## (CNCl)(CO2)2 in P3m1
r²SCAN+D4 results
ρ: 1.67 g/cm3
decomposition energy ΔE_d (compound minus competing phases): 170 meV atom⁻¹

## PrCrO4 in I41/amd
r²SCAN+U results
remark: 4f moments left out
magnetic moment: 0.00 Bohr magnetons per atom